Computed values

| compound | space group | system | functional | remark | result |
|---|---|---|---|---|---|
| Ti3Mn4Cr | Im-3m | - | PBEsol | - | density of electronic states g(E) within roughly 0.4 eV on either side of the Fermi level 0.822 states/eV per atom; spin polarization ratio near the Fermi energy -19.21 %; largest on-site spin moment 0.549 μB; mixing energy relative to Ti3Cr5 and Ti3Mn5 in the Im-3m structure -79.97 meV per atom |
| ZrSnPt3Se10 | P3m1 | point defect Br_Se (site 7 of 10), 1 in 30 | vdW-DF2 | - | density of electronic states g(E) within roughly 0.4 eV on either side of the Fermi level 0.285 states/eV per atom |
| Mg2NiAu4 | I4/mmm | - | OFR2 | - | density of electronic states g(E) within roughly 0.4 eV on either side of the Fermi level 0.314 states/eV per atom |
| Hf3Zr2C2N3 | C2/m | point defect Bi_Hf (next to 3 C and 3 N), 1 in 9 | HSE03 | - | density of electronic states g(E) within roughly 0.4 eV on either side of the Fermi level 0.202 states/eV per atom |
| 1T-SiTe2 | P-3m1 | Au substituting for Si, 25% Au | LDA | - | density of electronic states g(E) within roughly 0.4 eV on either side of the Fermi level 0.545 states/eV per atom |
| Hf2RuSi2 | C2/m | - | HSEsol | - | density of electronic states g(E) within roughly 0.4 eV on either side of the Fermi level 0.327 states/eV per atom |
| HfIrCu4 | F-43m | point defect Nb_Hf, 1 in 4 | r²SCAN+SOC | - | density of electronic states g(E) within roughly 0.4 eV on either side of the Fermi level 0.537 states/eV per atom |
| SrRhCoO6 | P312 | neutral point defect Rh_i, 27-atom cell | optB88-vdW | - | density of electronic states g(E) within roughly 0.4 eV on either side of the Fermi level 0.661 states/eV per atom; spin polarization ratio near the Fermi energy -7.18 %; net spin magnetization integrated over the cell 1.15 μB; largest on-site spin moment 0.227 μB |
| Ti2TaGe6 | C222 | point defect Ga_Ge (next to 5 Ge, 1 Ta and 4 Ti), 1 in 24 | r2SCAN | - | density of electronic states g(E) within roughly 0.4 eV on either side of the Fermi level 0.351 states/eV per atom |
| ZrCu7Al5 | Cm | neutral point defect V_Al (next to 4 Al, 6 Cu and 2 Zr), 26-atom cell | r2SCAN | - | density of electronic states g(E) within roughly 0.4 eV on either side of the Fermi level 0.383 states/eV per atom |
| Cu3SbSe4 | I-42m | Bi substituting for Cu (site 2 of 2), 1 in 24 | r²SCAN+D4+SOC | - | density of electronic states g(E) within roughly 0.4 eV on either side of the Fermi level 0.362 states/eV per atom |
| CaAl3Ge | P1 | As substituting for Ge, 20% As | r2SCAN | doubtful | density of electronic states g(E) within roughly 0.4 eV on either side of the Fermi level 0.386 states/eV per atom |
| TaNbW14 | Cmmm | neutral point defect V_W (site 3 of 6), 32-atom cell | SG4 | - | density of electronic states g(E) within roughly 0.4 eV on either side of the Fermi level 0.507 states/eV per atom |
| InGa4P2Sb3 | R3m | neutral point defect V_Sb (site 1 of 3), 30-atom cell | BLYP | - | density of electronic states g(E) within roughly 0.4 eV on either side of the Fermi level 0.214 states/eV per atom |
| Ta4ScV7 | P2/m | far pair | AM05 | doubtful: the average over energy may be far from the value at the Fermi level itself, and can even change the other way | density of electronic states g(E) within roughly 0.4 eV on either side of the Fermi level 1.381 states/eV per atom |
| HfNbN2 | Pbcm | neutral point defect V_Hf, 32-atom cell | r²SCAN+SOC | - | density of electronic states g(E) within roughly 0.4 eV on either side of the Fermi level 0.322 states/eV per atom |